Calculated properties

Ba$_{3}$Mn$_{10}$O$_{17}$ (R$\bar{3}$m, No. 166) by PBE+U → unit cell dimension a 5.954 Å, c 38.68 Å
BiSbSTe$_{2}$ (Cm, No. 8), +1.6% biaxial strain in the (100) plane by PBE+D3(BJ) → unit cell dimension a 19.25 Å, length of lattice vector b 4.260 Å, c 7.391 Å, volumetric mass density 6.830 g/cc, mean NN distance 2.926 Å, shortest center-to-vertex distance in the S coordination polyhedron 2.717 Å
CuAl$_{5}$ (Pmmn, No. 59), at 3 GPa by r2SCAN → unit cell dimension a 2.805 Å, length of lattice vector b 13.62 Å, c 4.611 Å, volumetric mass density 3.742 g/cc, mean NN distance 2.664 Å, shortest center-to-vertex distance in the Cu coordination polyhedron 2.639 Å
ReSSe (P$\bar{3}$m1, No. 164), +2% biaxial strain in the (0001) plane by r2SCAN+D3(BJ) → unit cell dimension a 3.280 Å, c 12.31 Å, volumetric mass density 8.608 g/cc, mean NN distance 2.428 Å, shortest center-to-vertex distance in the S coordination polyhedron 2.368 Å, distance from S to its farthest first-shell neighbor 2.368 Å
Ruddlesden-Popper Sr$_{2}$MoO$_{4}$, +1.2% uniaxial strain along [110] by PBEsol → unit cell dimension a 3.887 Å, c 12.78 Å, volumetric mass density 5.767 g/cc, mean NN distance 2.116 Å, shortest center-to-vertex distance in the Mo coordination polyhedron 1.944 Å, distance from Mo to its farthest first-shell neighbor 2.092 Å; vs measured: unstrained Sr2MoO4 (K2MgF4 type, I4/mmm): a = 3.92, c = 12.84 Å
SnGeSi (Imm2, No. 44) by r2SCAN → unit cell dimension a 4.126 Å, length of lattice vector b 12.51 Å, c 5.899 Å, volumetric mass density 4.787 g/cc, mean NN distance 2.479 Å
Hf$_{3}$TaNb$_{2}$C$_{6}$ (P$\bar{3}$m1, No. 164), +2.4% biaxial strain in the (11-20) plane by PBE → unit cell dimension a 3.269 Å, c 16.22 Å, volumetric mass density 10.97 g/cc, mean NN distance 2.278 Å, shortest center-to-vertex distance in the C coordination polyhedron 2.259 Å, distance from C to its farthest first-shell neighbor 2.376 Å
TaW (Cmme, No. 67), +0.5% biaxial strain in the (100) plane by r2SCAN → unit cell dimension a 3.211 Å, length of lattice vector b 4.643 Å, c 9.115 Å, volumetric mass density 17.83 g/cc, mean NN distance 2.743 Å, shortest center-to-vertex distance in the Ta coordination polyhedron 2.786 Å
In$_{2}$GaAs$_{3}$ (Imm2, No. 44), -1% biaxial strain in the (001) plane by PBE → unit cell dimension a 4.224 Å, length of lattice vector b 12.68 Å, c 6.103 Å, volumetric mass density 5.327 g/cc, mean NN distance 2.550 Å, shortest center-to-vertex distance in the As coordination polyhedron 2.490 Å
Mg3Cd4SeTe6 (Cm), +2% biaxial strain in the (001) plane by PBEsol → unit cell dimension a 15.29 Å, length of lattice vector b 4.620 Å, c 13.18 Å, volumetric mass density 4.894 g/cc, mean NN distance 2.749 Å, shortest center-to-vertex distance in the Cd coordination polyhedron 2.662 Å
ordered Sn$_{0.125}$Ge$_{0.875}$ (P3m1, No. 156) by PBEsol → unit cell dimension a 4.087 Å, c 13.39 Å, volumetric mass density 5.375 g/cc, mean NN distance 2.476 Å, shortest center-to-vertex distance in the Ge coordination polyhedron 2.440 Å, distance from Ge to its farthest first-shell neighbor 2.651 Å
WC-type NbN (P-6m2) by PBE → unit cell dimension a 2.961 Å, c 2.882 Å, volumetric mass density 8.111 g/cc, mean NN distance 2.236 Å, minimum pair distance r$_{min}$ around Nb sites 2.236 Å; vs measured: a = 2.95 Å (WC type, Nb-rich limit of homogeneity range); NbN (fcc, Fm-3m): density 8.47 g/cm³
Pb$_{2}$HfSnO$_{6}$ (Pmm2, No. 25), -0.8% uniaxial strain along [100] by PBEsol → unit cell dimension a 4.064 Å, length of lattice vector b 8.157 Å, c 4.167 Å, volumetric mass density 9.707 g/cc, mean NN distance 2.129 Å, shortest center-to-vertex distance in the Sn coordination polyhedron 2.017 Å
Al2AsSb (R3m), -0.75% biaxial strain in the (0001) plane by PBE → unit cell dimension a 4.198 Å, c 20.85 Å, volumetric mass density 3.924 g/cc, mean NN distance 2.535 Å, shortest center-to-vertex distance in the Sb coordination polyhedron 2.627 Å, distance from Sb to its farthest first-shell neighbor 2.688 Å
HfNbGe$_{2}$Si$_{2}$ (C2, No. 5) by PBE → unit cell dimension a 5.048 Å, length of lattice vector b 8.680 Å, c 5.125 Å, volumetric mass density 8.030 g/cc, mean NN distance 2.644 Å, conventional unit-cell parameter β 119.5 deg
HfPtSe$_{4}$ (P2/m, No. 10), +1% uniaxial strain along [001] by PBE+D3(BJ) → unit cell dimension a 5.859 Å, length of lattice vector b 3.737 Å, c 6.171 Å, volumetric mass density 8.478 g/cc, mean NN distance 2.576 Å, shortest center-to-vertex distance in the Pt coordination polyhedron 2.545 Å